tetragonal CsPbCl2Br in P4/mmm, no. 123, -2% uniaxial strain along [100] by PBEsol (remark: without LO-TO splitting) → highest phonon wavenumber at q = 0 (without LO–TO splitting) 159 cm-1
rhombohedral FeCoNi6 in R-3m, no. 166 by MEAM (force field) → C11 309.5 GPa, C12 147.6 GPa, C13 83.24 GPa, C33 371.0 GPa, C44 20.72 GPa
rhombohedral Cd5S4Te in R-3m, no. 166 by PBEsol → formation energy from the elements -0.5 eV/atom
hexagonal Be3Al in P-6m2, no. 187 by AM05 → N(E) within ~0.2 eV of E_F 0.320 states/eV per atom, average band velocity magnitude at E_F 8.163 10⁵ m/s